DFT results

Within optPBE-vdW, ordered Hf0.5Ti1.5Pt3 [Amm2, #38] is found to have a density of states within about 0.4 eV of the Fermi energy of 0.688 states/eV per atom.
Within r²SCAN+SOC, Cu substituting for Pd (next to 8 Pd and 4 W) in WPd7 [I4/mmm] (7.14% Cu) is found to have a density of states within about 0.4 eV of the Fermi energy of 0.766 states/eV per atom.
A neutral Ge-on-Au antisite (next to 6 Sb) in Au4GeSb3 [Pm-3m] (32-atom cell) was studied in AM05 (remark: doubtful), where its density of states within about 0.4 eV of the Fermi energy equals 0.475 states/eV per atom.
Within GAM, ZrCo2BSi [I4mm, #107] is found to have a density of states within about 0.4 eV of the Fermi energy of 0.574 states/eV per atom.
Within r²SCAN+rVV10, Cu substituting for Au in Nb2Ru2Au [P4/mbm] (1 in 6) is found to have a density of states within about 0.4 eV of the Fermi energy of 0.615 states/eV per atom.
Within r²SCAN+SOC, a neutral vacant Te site (VTe) (site 1 of 2) in Sc6GeAs2Te3 [P-1, #2] (36-atom cell) is found to have a density of states within about 0.4 eV of the Fermi energy of 0.434 states/eV per atom.
Within HSE06, a neutral Ag-on-Au antisite (next to 4 Ag and 8 Au) in Au4Ag [I4/mmm] (25-atom cell) is found to have a density of states within about 0.4 eV of the Fermi energy of 0.216 states/eV per atom.
Cl at the P position (ClP) in Rh4SiP [R-3m, #166] (1 in 4) was studied in OFR2, where its density of states within about 0.4 eV of the Fermi energy equals 0.514 states/eV per atom.